Formula & System & Theory & Remark & ΔE$_{rxn}$ (electronic) [eV] & Gibbs reaction energy at 200 °C, all gases at 1 bar each [eV] & Gibbs reaction energy at 300 °C, all gases at 1 bar each [eV] & Gibbs reaction energy at 400 °C, all gases at 1 bar each [eV] \\
\hline
reaction Ti(N(CH3)2)2Cl2(g) + 3 SiH2I2(g) → TiSi2(s) + 2 CH3NCH2(g) + SiCl2(g) + H2(g) + 6 HI(g) & - & rev-vdW-DF2 & this method missed its lab check, putting depositions too far uphill & 7.90 & 3.57 & 2.80 & 2.03 \\
the reaction Cu(hfac)(vtms)(g) + 5/2 H2(g) + 4 O2(g) → Cu(s) + vtms(g) + 5 CO2(g) + 6 HF(g) & hfac: hexafluoroacetylacetonate, vtms: vinyltrimethylsilane, SiC5H12 & optB88-vdW//rev-vdW-DF2 & this method missed its lab check, putting depositions too far uphill & -19.19 & -22.30 & -22.99 & -23.69 \\
the reaction MoCl5(g) + 5/2 CH3OH(g) → Mo(s) + 5/2 HCHO(g) + 5 HCl(g) & - & r²SCAN+rVV10//rev-vdW-DF2 & this method missed its lab check, putting depositions too far uphill & 4.10 & 0.95 & 0.43 & -0.08 \\